Computed values

diamond-cubic Ge (Fd-3m), Hg on Ge's site, at the measured lattice, charge 0, spin 1, about C3v symmetry, nucleus: Ge with 3 Ge at 2.42 to 2.44 Å and 1 Hg at 2.57 Å, 2.57 Å from the atom with the most spin, mean of 3 alike
functional: HSE
remark: the ground state is unsure; probably depends on the cell's size; sensitive to the k-mesh
Voronoi atomic spin population ρ: 0.190 electrons
s-projected spin magnetization within the atom's PAW sphere: 0.009 electrons
PAW-sphere p spin population of the atom: 0.103 electrons
d-projected spin magnetization within the atom's PAW sphere: 0.003 electrons

SiO2 on GaN(1-100), O vacancy (charge +2; 4.3 Å into the amorphous SiO2 from the interface; nearest its centre are O at 2.3 Å, O at 2.6 Å and O at 2.6 Å) in a stack
functional: PBEsol on HSE06 geometries
remark: atoms' shifts narrowly missed their lab check; one small model of the interface
defect-induced initial-state O 1s core-level shift for one atom 2.3 Å from the defect center: 1.38 eV
initial-state ΔBE(O 1s) due to the defect (single atom, lower ΔBE of 2 site types 2.6 Å from defect center): 1.56 eV
defect-induced ΔEB(O 1s) (initial state, one atom 2.6 Å from the defect center, higher of 2 distinct values there): 1.88 eV
initial-state ΔBE(Si 2p) due to the defect (single atom, lower ΔBE of 2 site types 2.7 Å from defect center): 1.67 eV
defect-induced ΔEB(Si 2p) (initial state, one atom 2.7 Å from the defect center, higher of 2 distinct values there): 2.25 eV
defect-induced initial-state O 1s core-level shift for one atom 2.8 Å from the defect center: 1.83 eV